DFT results

We ran r2SCAN+U on SrFe2SiO5 (P21/c) and found that its mass density is 4.13 g/cm3 and its energy above the convex hull of competing phases is 31 meV atom⁻¹.